Computed values

trigonal In₆TeS₃Se₂ (P3m1, #156), substitutional P on the S site (PS) (site 2 of 3), substitution level 1/9; r2SCAN+D3(BJ); lattice parameter a: 4.012 Å; lattice parameter c: 24.71 Å; average of the 3 shortest interatomic distances from the doping site: 2.524 Å; relative change in volume per atom: -0.739 %
1T-niobium disulfide, substitutional Se on the S site (SeS), 5.56% Se doping; r2SCAN+D3(BJ); lattice parameter a: 3.378 Å; lattice parameter c: 5.899 Å; average of the 3 shortest interatomic distances from the doping site: 2.640 Å; relative change in volume per atom: 0.975 %
BaBePH (P3m1), B substituting for Be, 1 in 9; r2SCAN; lattice parameter a: 3.981 Å; lattice parameter c: 4.996 Å; average distance from the impurity site to its closest neighbour: 1.249 Å; relative change in volume per atom: -1.534 %
cubic Au₇Bi (Fm3̄m, #225); r2SCAN; lattice parameter a: 8.468 Å
tetragonal MgYSc₄ (P4/mmm, #123), substitutional La on the Y site (LaY), substitution level 1/4; r2SCAN; lattice parameter a: 3.402 Å; lattice parameter c: 13.45 Å; average of the 12 shortest interatomic distances from the doping site: 3.437 Å; relative change in volume per atom: 0.436 %
rhombohedral CdAlSbSe (R3m, #160); HSE06; lattice parameter a: 4.352 Å; lattice parameter c: 21.24 Å
Ag2Cu7 (I4/mmm); r2SCAN; lattice parameter a: 2.755 Å; lattice parameter c: 30.31 Å; mass density: 9.538 g cm⁻³; mean nearest-neighbour (NN) spacing: 2.529 Å; minimum atomic pair distance r_min: 2.476 Å
monoclinic HgZn₅Se₃Te₃ (Cm, #8); r2SCAN; lattice parameter a: 15.62 Å; b: 4.213 Å; lattice parameter c: 10.10 Å
tetragonal Ba₂CuZnO₄ (P4/mmm, #123), substitutional Al on the Cu site (AlCu), substitution level 1/4; r2SCAN; lattice parameter a: 3.921 Å; lattice parameter c: 9.087 Å; average of the 4 shortest interatomic distances from the doping site: 1.866 Å; relative change in volume per atom: -0.115 %
InGa5Al2N8 (C222), O substituting for N (next to 1 Al, 2 Ga and 1 In), 1 in 16; r2SCAN; lattice parameter a: 9.069 Å; b: 9.087 Å; lattice parameter c: 4.545 Å; average of the 4 shortest interatomic distances from the doping site: 2.038 Å; relative change in volume per atom: 0.943 %
tetragonal Ru₂ZnO₆ (P4₂/mnm, #136), substitutional Mo on the Ru site (MoRu), substitution level 1/8; r2SCAN; lattice parameter a: 4.561 Å; lattice parameter c: 9.140 Å; average of the 6 shortest interatomic distances from the doping site: 1.913 Å; relative change in volume per atom: 0.878 %
VPd3 (Pm-3m), Mo substituting for Pd, 1 in 24; PBEsol; lattice parameter a: 3.837 Å; average of the 12 shortest interatomic distances from the doping site: 2.692 Å; relative change in volume per atom: 0.004 %
tetragonal Ag₅PO₄Te (P4/nmm, #129), substitutional Sb on the Te site (SbTe), substitution level 1/4; r2SCAN; lattice parameter a: 6.931 Å; lattice parameter c: 7.447 Å; average of the 4 shortest interatomic distances from the doping site: 2.699 Å; relative change in volume per atom: -0.786 %
orthorhombic Ti₃MoSi₄ (Cmc2₁, #36), substitutional Ge on the Si site (GeSi) (site 3 of 3), 12.5% Ge doping; r2SCAN; lattice parameter a: 7.350 Å; b: 9.924 Å; lattice parameter c: 6.421 Å; average of the 9 shortest interatomic distances from the doping site: 2.606 Å; relative change in volume per atom: 1.089 %
tetragonal Sc₅Ir₄Ga (P4/mmm, #123); PBEsol; lattice parameter a: 3.209 Å; lattice parameter c: 16.12 Å
tetragonal In₂Ga₅Sb₇ (I4̄m2, #119), substitutional Si on the Ga site (SiGa) (site 1 of 3), substitution level 1/10; r2SCAN; lattice parameter a: 4.441 Å; lattice parameter c: 43.70 Å; average of the 4 shortest interatomic distances from the doping site: 2.647 Å; relative change in volume per atom: 0.612 %
monoclinic Mo₅S₆Se₄ (Cm, #8); r2SCAN+D3(BJ); lattice parameter a: 12.79 Å; b: 3.224 Å; lattice parameter c: 14.45 Å
SiSTe (P21/c); HSE06+D3; lattice parameter a: 7.606 Å; b: 7.800 Å; lattice parameter c: 6.711 Å; mass density: 3.414 g cm⁻³; mean nearest-neighbour (NN) spacing: 2.255 Å; cell angle beta (conventional cell): 113.4 °
tetragonal Ru₅Sn₇ (I4mm, #107), substitutional Si on the Sn site (SiSn) (site 3 of 3), substitution level 1/21; r2SCAN; lattice parameter a: 8.555 Å; lattice parameter c: 6.343 Å; average of the 5 shortest interatomic distances from the doping site: 2.551 Å; relative change in volume per atom: -1.222 %
tetragonal Mg₄Pt₅Al (P4/mmm, #123); r2SCAN; lattice parameter a: 2.940 Å; lattice parameter c: 17.66 Å; mass density: 11.96 g cm⁻³; mean nearest-neighbour (NN) spacing: 2.695 Å; minimum atomic pair distance r_min: 2.609 Å
tetragonal B₄PAsSb₂ (I4̄2m, #121), substitutional Si on the Sb site (SiSb), substitution level 1/8; r2SCAN; lattice parameter a: 4.898 Å; lattice parameter c: 9.939 Å; average of the 4 shortest interatomic distances from the doping site: 2.059 Å; relative change in volume per atom: -2.270 %
hexagonal YbFe₂ (P6₃/mmc, #194), substitutional Co on the Fe site (CoFe) (site 1 of 2), 4.17% Co doping; PBEsol; lattice parameter a: 4.956 Å; lattice parameter c: 8.106 Å; average of the 6 shortest interatomic distances from the doping site: 2.489 Å; relative change in volume per atom: 0.229 %
Ga2Ge2O7 (C2/m); r2SCAN; lattice parameter a: 6.118 Å; b: 8.450 Å; lattice parameter c: 4.888 Å
rhombohedral Ca₂IrRh₃ (R3̄m, #166), substitutional Pt on the Ir site (PtIr), substitution level 1/4; r2SCAN; lattice parameter a: 5.331 Å; lattice parameter c: 13.00 Å; average of the 6 shortest interatomic distances from the doping site: 2.695 Å; relative change in volume per atom: 0.316 %